Calculated properties

Ni3Si (Pm-3m), In on Ni's site, rich limits set by the pure elements or spontaneous vacancies, ignoring other compounds | PBEsol on r2SCAN geometries (remark: not checked against measurements) | solution energy of In under Ni-rich conditions, relative to bulk In: 1.92 eV | solution energy of In under Si-rich conditions, relative to bulk In: 1.21 eV
IrSi (Pnma), Sb at an interstitial site | optB86b-vdW on r2SCAN geometries (remark: not checked against measurements; it pushes an atom of Si off its site) | dissolution energy of Sb, referenced to bulk Sb: 2.86 eV
Mo<sub>3</sub>Si (Pm-3n), Y-for-Mo substitution, chemical potentials bounded by the elemental phases or spontaneous vacancy formation, competing compounds not considered | optB86b-vdW on r2SCAN geometries (remark: not checked against measurements) | solution energy of Y under Mo-rich conditions, relative to bulk Y: 1.48 eV | solution energy of Y under Si-rich conditions, relative to bulk Y: 1.08 eV
TaSi2 (P6222), Nb on Ta's site | DFT-r2SCAN (remark: not checked against measurements) | dissolution energy of Nb with elemental bulk Nb and Ta as reference states: -0.24 eV
AlSc (Pm-3m), Be-for-Sc substitution | DFT-r2SCAN (remark: not checked against measurements; may not be converged with the cell's size) | dissolution energy of Be with elemental bulk Be and Sc as reference states: 1.70 eV
NZr (Fm-3m), O bound to the N vacancy, O coordination: 6 Zr, incl. E<sub>f</sub>(V_N) vs. elemental N, O source: H<sub>2</sub>O, H<sub>2</sub> released | RPBE on rescaled r2SCAN geometries (remark: not checked against measurements) | dissolution energy neglecting zero-point vibrations: 0.94 eV | energy of solution corrected for zero-point vibrations using r2SCAN frequencies: 0.72 eV
NTa (P-62m), Al at an interstitial site | PBEsol on r2SCAN geometries (remark: not checked against measurements; may not be converged with the cell's size) | dissolution energy of Al, referenced to bulk Al: 7.97 eV
RuTi (Pm-3m), Mn-for-Ti substitution, chemical potentials bounded by the elemental phases or spontaneous vacancy formation, competing compounds not considered | RPBE on r2SCAN geometries (remark: not checked against measurements; may not be converged with the cell's size) | solution energy of Mn under Ru-rich conditions, relative to bulk Mn: -0.12 eV | solution energy of Mn under Ti-rich conditions, relative to bulk Mn: 1.36 eV